Computed values

Sn$_2$PdMg$_2$, film with its surfaces parallel to the (101) planes, roughly 9 angstroms thick, using the ordered phase's crystallographic axes, outermost magnesium atoms replaced by cadmium
functional: hybrid DFT (HSE06)
calculated energy gap: 0.00 eV

RhCo2Ni2Al5 (P4/mmm), (110) surface, 8.1 Å film
functional: hybrid DFT (HSE06)
calculated energy gap: 0.00 eV

ordered Cd$_{0.75}$Hg$_{0.25}$S (Amm2)
functional: hybrid DFT (HSE06)
calculated energy gap: 1.58 eV

Sc2NiAl4Si2, (001) film, about 9 Å thick (on the ordered crystal's own axes), with Mg for the outermost Sc
functional: DFT (r2SCAN)
calculated energy gap: 0.00 eV

InLu$_2$F$_7$ (Cmmm)
functional: SCAN
calculated energy gap: 4.47 eV

Zn$_4$Ag(001) (C2/m), 16.5 Å thin film
functional: HSE12s
calculated energy gap: 0.00 eV

CdAlSbS (R3m), (11-20) surface, 10.6 Å film
functional: hybrid DFT (HSE06)
calculated energy gap: 1.84 eV

pucherite (VBiO$_4$), (010) facet, 5.9 Å thin film
functional: HISS
calculated energy gap: 4.73 eV

CoPS (P21/c), (001) surface, 13.3 Å film
functional: DFT (LDA)
remark: doubtful: the gap is so narrow that the bands may be crossed or inverted
calculated energy gap: 0.03 eV
experimental value: bulk CoPS (pyrite-type derivative, tetragonal): band gap 0.4 eV (298 K)

Ti4Ge2AlPb (P2/m)
functional: HSE12
calculated energy gap: 0.00 eV

CsLaTe2 (R3m), (11-20) surface, 9.3 Å film
functional: HISS
calculated energy gap: 2.68 eV

Sn$_3$NiAg$_2$La$_3$ (P$\bar{6}$2m)
functional: DFT (r2SCAN)
calculated energy gap: 0.00 eV

Rb2InBiBr4Cl2 (P1)
functional: hybrid DFT (HSE06)
calculated energy gap: 2.34 eV

TaTi$_8$(110) (I4/mmm), 12.2 Å thin film
functional: HSEsol
calculated energy gap: 0.00 eV

SnPbCa$_2$O$_6$(010) (P2$_1$/c), 11.6 Å thin film
functional: r2SCAN+rVV10
calculated energy gap: 1.33 eV

Ag$_2$FeSc$_3$ (Cmmm)
functional: DFT (PBEsol)
calculated energy gap: 0.00 eV

Bi$_2$CaLi$_2$Na$_2$ (R$\bar{3}$m)
functional: DFT (PBEsol)
calculated energy gap: 0.43 eV

InB$_3$N$_4$ (P3m1)
functional: WC
remark: doubtful: the gap is so narrow that the bands may be crossed or inverted
calculated energy gap: 0.11 eV

rock-salt CrN (Fm-3m), (001) surface, 18.2 Å film
functional: DFT (r2SCAN)
remark: not the ground state
calculated energy gap: 0.00 eV

AlCu$_2$Pd(110) (F$\bar{4}$3m), 4.2 Å thin film
functional: DFT (r2SCAN)
calculated energy gap: 0.00 eV

CoNb$_2$(101) (I4/mcm), 5.7 Å thin film
functional: HISS+SOC
calculated energy gap: 0.00 eV

Zn$_2$SrAs$_2$(100) (I4/mmm), 8.0 Å thin film
functional: hybrid DFT (HSE06)
calculated energy gap: 0.64 eV

BiAlSe (P2$_1$/m)
functional: rVV10
calculated energy gap: 0.34 eV

Pt$_6$Rh$_2$Ru(001) (C2/m), 7.8 Å thin film
functional: r2SCAN-L
calculated energy gap: 0.00 eV